- L12 TiAl$_3$ (Pm$\bar{3}$m, #221), isolated Rh impurity: r2SCAN (remark: it replaces Al; with a chemical potential of -0.22 eV for the replaced atom) heat of solution ΔH$_{sol}$ from the pure element -2.60 eV
- KCdSb (P4/nmm, #129), Sb self-interstitial: r2SCAN+rVV10 with HSE06 band edges (0/+) charge transition level above the VBM 0.35 eV, (0/+) charge transition level below the CBM 0.02 eV
- Sr4Se3S (R-3m), N on Se's site, site 6c at 0 0 0.25: r2SCAN+rVV10 with HSE06 band edges free-to-bound emission linewidth at 300 K (electron capture in charge state 0) 0.46 eV
- LaSc$_{0.5}$Ti$_{0.5}$O$_3$ (Pnma, #62), random-alloy phase: r2SCAN+U E$_f$ -3.75 eV per atom
- ZrTi (Amm2), (100) surface, ending in Zr2Ti3 over Zr3Ti2 and, on the other side, ending in Zr3Ti2 over Zr2Ti3: r2SCAN average surface energy of the two slab faces 1.90 J/m², mean direction-averaged surface stress (tensile positive) 1.7 N/m
- Li4Ba3Bi4 (Immm), (011) surface, ending in LiBa over Bi: r2SCAN+rVV10 surface formation energy 0.65 J/m²
- MnFeO(BO$_3$) (Pnma, #62), (210) surface plane, outermost layer 3 O, subsurface O, from the bulk band edges: r2SCAN+U ionisation energy 5.05 eV
- Cu$_4$Zr$_7$S$_{16}$ (R3m, #160), P at the S position, Wyckoff position 9b at (0.17, 0.83, 0.26), most favourable chemical potential limit for the defect: r2SCAN with HSE06 band edges energy of formation for net charge +1 with the electron chemical potential at the VBM 0.81 eV, energy of formation for net charge 0 with the electron chemical potential at the VBM 1.50 eV, energy of formation for net charge -1 with the electron chemical potential at the VBM 2.27 eV
- Y$_3$ScO$_6$ (Cmc2$_1$, #36), Mg at the Sc position: HSE06 (-/+) charge transition level above the VBM 0.81 eV, (-/+) charge transition level below the CBM 4.58 eV
- BaMgAsF (P4/nmm), O on As's site, in the growth that favours it most: r2SCAN with HSE06 band edges energy of formation for net charge +1 with the electron chemical potential at the VBM -0.09 eV, energy of formation for net charge 0 with the electron chemical potential at the VBM 1.93 eV, energy of formation for net charge -1 with the electron chemical potential at the VBM 4.31 eV
- C17H17ClN2O3 (P-1), O vacancy, site 2i at 0.36 0.1 0.65: r2SCAN+rVV10 with HSE06 band edges (remark: Its formation energy is below zero at every Fermi level, so either the crystal takes up this defect in bulk, or a competing phase that would limit it isn't listed) (-/0) charge transition level above the VBM 2.90 eV, (-/0) charge transition level below the CBM 0.58 eV, (2-/-) charge transition level above the VBM 3.45 eV, (2-/-) charge transition level below the CBM 0.03 eV
- ScRhF$_6$ (R$\bar{3}$, #148), F vacancy: r2SCAN with HSE06 band edges unpaired electron count at charge +1 0.00, unpaired electron count at charge 0 1, unpaired electron count at charge -1 0.00
- beta-La2WO6 (P212121), O vacancy, site 4a at 0.17 0.3 0.25: r2SCAN with HSE06 band edges (remark: further charges may be stable) zero-phonon energy for hole capture at a centre of charge +1 3.91 eV, relaxation energy for hole capture in charge state +1 1.33 eV, ⟨ħω⟩ (h⁺ capture, initial q = +1) 60 meV, lower bound on the electron–phonon coupling strength (Huang–Rhys S) for hole capture at defect charge +1 22.4, classical barrier height E$_b$ for nonradiative h⁺ capture at q = +1 1.24 eV, vertical emission energy for radiative hole capture by the +1 state 2.57 eV
- bcc V, (211) surface plane, outermost layer V, subsurface V: r2SCAN direction-averaged surface stress (tensile positive) 1.3 N/m
- MgCd7Te8 (F-43m), interstitial Te: HSE06 (+/2+) charge transition level above the VBM 0.22 eV, (+/2+) charge transition level below the CBM 1.54 eV, (0/+) charge transition level above the VBM 0.38 eV, (0/+) charge transition level below the CBM 1.38 eV
- ordered In$_{0.5}$Ga$_{0.5}$As (P$\bar{4}$m2, #115), V$_\text{As}$-mediated Se$_\text{As}$ diffusion, ordered zinc-blende, q = +2: r2SCAN (remark: The guest and the vacancy have formal charges of one sign, so they may repel, and be kept together only by the definition) (0 0 1) in-plane migration barrier 2.46 eV, upper bound for the barrier height of long-range 3-D migration 2.55 eV
- chalcopyrite Ga$_{0.5}$Al$_{0.5}$P, (110) surface plane, outermost layer GaAlP$_2$, subsurface GaAlP$_2$, from the bulk band edges: HSE06 electron affinity 3.71 eV
- α-Al$_2$O$_3$, pair made of C at the Al position and the H interstitial: r2SCAN (remark: C_Al–H_i(-4) can rearrange into a lower defect; some electrons of C_Al–H_i(-4) may be the host's own; C_Al–H_i(-4) may not be converged; the host may rearrange around C_Al(-3)) E$_{bind}$ (C$_\text{Al}$′′′ + H$_\text{i}$′ ⇌ (C$_\text{Al}$–H$_\text{i}$)′′′′, isolated defects minus complex) 1.83 eV
- α-AgGaO$_2$ (R$\bar{3}$m, #166), Ag-on-Ga antisite: HSE06 zero-phonon energy for hole capture at a centre of charge -1 1.24 eV, relaxation energy for hole capture in charge state -1 0.69 eV, ⟨ħω⟩ (h⁺ capture, initial q = -1) 46 meV, lower bound on the electron–phonon coupling strength (Huang–Rhys S) for hole capture at defect charge -1 14.9, classical barrier height E$_b$ for nonradiative h⁺ capture at q = -1 0.11 eV, vertical emission energy for radiative hole capture by the -1 state 0.56 eV
- SrTiO$_3$ (I4/mcm, #140), V$_\text{O}$-mediated S$_\text{O}$ diffusion, tetragonal, q = +2: r2SCAN migration barrier for 3D diffusion 0.97 eV, energy at the top of the highest solute-atom jump 0.73 eV
- Ba$_3$O$_2$S (P$\bar{3}$m1, #164), (10$\bar{1}$2) surface plane, outermost layer Ba, subsurface O, from the bulk band edges: HSE06 electron affinity 1.27 eV
- ordered Mg$_{0.25}$Zn$_{0.75}$S (P$\bar{4}$3m, #215), S-on-Zn antisite: r2SCAN with HSE06 band edges (+/2+) charge transition level above the VBM 0.24 eV, (+/2+) charge transition level below the CBM 3.33 eV, (0/+) charge transition level above the VBM 0.90 eV, (0/+) charge transition level below the CBM 2.67 eV, (-/0) charge transition level above the VBM 2.04 eV, (-/0) charge transition level below the CBM 1.53 eV
- orthorhombic LaS$_2$, F at the S position, growth environment most conducive to this defect, lattice site 4c (0.1, 0.25, 0.66): r2SCAN with HSE06 band edges formation energy for E$_F$ in the middle of the band gap 1.22 eV
- WMoS4 (P-6m2), W vacancy, in the growth that favours it most: r2SCAN+rVV10 with HSE06 band edges energy of formation for net charge +2 with the electron chemical potential at the VBM 5.06 eV, energy of formation for net charge +1 with the electron chemical potential at the VBM 4.16 eV, energy of formation for net charge 0 with the electron chemical potential at the VBM 4.08 eV, energy of formation for net charge -1 with the electron chemical potential at the VBM 4.51 eV, energy of formation for net charge -2 with the electron chemical potential at the VBM 5.53 eV, energy of formation for net charge -3 with the electron chemical potential at the VBM 6.98 eV